DFT results

When rhombohedral ZnPbF6 in R-3, no. 148 is calculated with DFT (PBEsol) (remark: doubtful), the mean electronic dielectric constant ε∞ is 4.054 and the n_avg (long-wavelength limit, mean over directions) is 2.014.